First-principles data

crystal  space group  case  method  d(Al–O) of the most stretched bond at shear strain γ = 17.5% [Å]  d(Al–O) of the most stretched bond at shear strain γ = 19.2% [Å]  d(Al–O) of the most stretched bond at shear strain γ = 21% [Å]
Al2O3  R-3c  corundum-type structure, in shear on (0001) along [1-100], other stresses relaxed  DFT (r2SCAN)  2.324  2.393  2.468